DFT results

## Ba4 I1 P1 Te2 [I4/mmm]
PET-OMAD-S (machine-learned potential) results
K0: 27 GPa

## Nb2IrCo3 [R-3m], on the lattice of Zr2IrCo3
GGA-PBEsol results
lowest q = 0 optical phonon frequency ν_opt (minus sign if imaginary): -65.41 cm⁻¹